Task: estimate the r2SCAN result for interstitial H in a stack of amorphous HfO2 between TiN(001) electrodes with 5.2 more O per nm² (3.2 Å inside the electrode from interface 1, 8.6×10¹³ per cm²) (remark: one site in one model; not checked against measurements).
Answer: defect formation energy at the electrode Fermi level, referenced to H$_{2}$ molecules 2.32 eV